(0 1 0)-oriented In₃SbS₆ surface (P2₁/m), 5.8 Å film / r²SCAN / ⟨d_NN⟩: 2.420 angstrom / film thickness t from the outermost nuclear positions: 4.357 angstrom / minimum nearest-neighbour distance: 2.328 angstrom
(101̄0)-oriented Ga₃IrMg₃Ge₂ surface (P6̄2m), 5.9 Å film / r²SCAN / ⟨d_NN⟩: 2.616 angstrom / film thickness t from the outermost nuclear positions: 4.512 angstrom / minimum nearest-neighbour distance: 2.555 angstrom
MgPt2In, (100) film, about 8 Å thick ({110} on the underlying tetragonal axes), with Al for the outermost In / GGA-PBEsol / ⟨d_NN⟩: 2.675 angstrom / vertical distance between the top and bottom atoms: 6.520 angstrom / minimum distance d_min from a substitution site to any atom in the rest of the slab: 2.569 angstrom
(0 1 0)-oriented ordered In₀.₆Ga₀.₄P₀.₈Sb₀.₂ surface (Cm), 6.2 Å film / HSE / ⟨d_NN⟩: 2.449 angstrom / film thickness t from the outermost nuclear positions: 4.824 angstrom / minimum nearest-neighbour distance: 2.317 angstrom
Mg2YAg (F-43m), (110) surface, 5.0 Å film / r²SCAN / ⟨d_NN⟩: 2.905 angstrom / film thickness t from the outermost nuclear positions: 3.349 angstrom / minimum nearest-neighbour distance: 2.842 angstrom
CoPSe (cobalt phosphoselenide) (P2₁/c), (1 0 0) slab, 16.6 Å film / r²SCAN / ⟨d_NN⟩: 2.238 angstrom / film thickness t from the outermost nuclear positions: 14.98 angstrom / minimum nearest-neighbour distance: 2.124 angstrom
(112̄0)-oriented RbBrF₂ surface (R3̄m), 9.1 Å film / HSE / ⟨d_NN⟩: 2.158 angstrom / film thickness t from the outermost nuclear positions: 6.834 angstrom / minimum nearest-neighbour distance: 1.956 angstrom
Mo₃S₅Te (Cm), two-dimensional crystal, 2 layers / HSE06+D3 / ⟨d_NN⟩: 2.413 angstrom / vertical distance between the top and bottom atoms: 10.10 angstrom / average spacing between adjacent layers: 6.590 angstrom
(1 1 1)-oriented L12 ZnCu₃ surface, 4.2 Å film / r²SCAN / ⟨d_NN⟩: 2.517 angstrom / film thickness t from the outermost nuclear positions: 2.295 angstrom / minimum nearest-neighbour distance: 2.498 angstrom
TiNbMo4Ru2 (R-3m), (11-20) surface, 4.4 Å film / r²SCAN / ⟨d_NN⟩: 2.518 angstrom / film thickness t from the outermost nuclear positions: 2.344 angstrom / minimum nearest-neighbour distance: 2.467 angstrom
(1 1 0)-oriented FeCrSi surface (F4̄3m), 5.6 Å film / r²SCAN (remark: doubtful) / ⟨d_NN⟩: 2.298 angstrom / film thickness t from the outermost nuclear positions: 3.860 angstrom / minimum nearest-neighbour distance: 2.282 angstrom
OsLi₂Cl₆ (R3̄), two-dimensional crystal, 1 layer / r2SCAN+rVV10 / ⟨d_NN⟩: 2.381 angstrom / vertical distance between the top and bottom atoms: 2.692 angstrom / lattice parameter along the a axis: 6.164 angstrom
(112̄0)-oriented ordered AlAs₀.₂₅Sb₀.₇₅ surface (P3m1), 8.5 Å film / HSE / ⟨d_NN⟩: 2.562 angstrom / film thickness t from the outermost nuclear positions: 7.112 angstrom / minimum nearest-neighbour distance: 2.399 angstrom
(1 0 1)-oriented Be₂SrN₂ surface (I4/mcm), 8.9 Å film / HSE / ⟨d_NN⟩: 1.776 angstrom / film thickness t from the outermost nuclear positions: 7.256 angstrom / minimum nearest-neighbour distance: 1.482 angstrom
(0 1 0)-oriented AuAsTe surface (Cm), 10.0 Å film / GGA-PBEsol / ⟨d_NN⟩: 2.580 angstrom / film thickness t from the outermost nuclear positions: 8.698 angstrom / minimum nearest-neighbour distance: 2.508 angstrom
(1 1 0)-oriented WTa₂ surface (Cmcm), 9.4 Å film / r²SCAN / ⟨d_NN⟩: 2.650 angstrom / film thickness t from the outermost nuclear positions: 8.511 angstrom / minimum nearest-neighbour distance: 2.520 angstrom
InGa2As3 (C2), (100) surface, 12.3 Å film / HSE / ⟨d_NN⟩: 2.479 angstrom / film thickness t from the outermost nuclear positions: 10.72 angstrom / minimum nearest-neighbour distance: 2.418 angstrom
(1 0 0)-oriented PtCo₃ surface (I4/mmm), 3.6 Å film / GGA-PBEsol / ⟨d_NN⟩: 2.383 angstrom / film thickness t from the outermost nuclear positions: 2.325 angstrom / minimum nearest-neighbour distance: 2.347 angstrom
Sc3RhCo2 (P4/mmm), (101) surface, 5.9 Å film / GGA-PBEsol / ⟨d_NN⟩: 2.507 angstrom / film thickness t from the outermost nuclear positions: 4.694 angstrom / minimum nearest-neighbour distance: 2.435 angstrom
(112̄0)-oriented Al₂Cu₃Co₂ surface (R3m), 6.5 Å film / r²SCAN / ⟨d_NN⟩: 2.432 angstrom / film thickness t from the outermost nuclear positions: 5.675 angstrom / minimum nearest-neighbour distance: 2.285 angstrom
(112̄0)-oriented Zn₂MgN₂ surface (P3̄m1), 6.6 Å film / r²SCAN / ⟨d_NN⟩: 1.890 angstrom / film thickness t from the outermost nuclear positions: 5.466 angstrom / minimum nearest-neighbour distance: 1.804 angstrom
(101̄0)-oriented D019 GaFe₃ surface, 13.2 Å film / GGA-PBEsol / ⟨d_NN⟩: 2.443 angstrom / film thickness t from the outermost nuclear positions: 11.79 angstrom / minimum nearest-neighbour distance: 2.341 angstrom
K5CuSb2 (R-3m), (10-10) surface, 8.5 Å film / GGA-PBEsol / ⟨d_NN⟩: 3.005 angstrom / film thickness t from the outermost nuclear positions: 9.215 angstrom / minimum nearest-neighbour distance: 2.391 angstrom
Sc2Ru3Al (Cmmm), (010) surface, 19.7 Å film / r²SCAN / ⟨d_NN⟩: 2.653 angstrom / film thickness t from the outermost nuclear positions: 17.62 angstrom / minimum nearest-neighbour distance: 2.601 angstrom